Simulation summary

crystal; space group; method; result
Ag5Pd; R32; DFT (r2SCAN); density of states N(E) averaged over approximately E_F ± 0.2 eV 0.267 states/eV per atom
diniobium nitride (Nb2N); #194; TM; density of states N(E) averaged over approximately E_F ± 0.2 eV 0.539 states/eV per atom
Cl6MoNa; #148; DFT (PBEsol); "density of states N(E) averaged over approximately E_F ± 0.2 eV 0.674 states/eV per atom; spin polarization near the Fermi level 99.42 %; VRH shear modulus G 5.92 GPa; aggregate Young's modulus Y (VRH) 15.39 GPa; c11 21.19 GPa; c12 7.89 GPa"
Si6VWZr; #42; r2SCAN-L; density of states N(E) averaged over approximately E_F ± 0.2 eV 0.254 states/eV per atom
Pt2AgGa; I4/mmm; DFT (PBEsol); "density of states N(E) averaged over approximately E_F ± 0.2 eV 0.264 states/eV per atom; average band velocity magnitude at E_F 9.797 10⁵ m/s"
Al3Cu2NiZr3; #189; MS2; density of states N(E) averaged over approximately E_F ± 0.2 eV 0.516 states/eV per atom
GaMg2; #189; DFT (r2SCAN); density of states N(E) averaged over approximately E_F ± 0.2 eV 0.268 states/eV per atom
HfNScSn; #186; WC; density of states N(E) averaged over approximately E_F ± 0.2 eV 0.403 states/eV per atom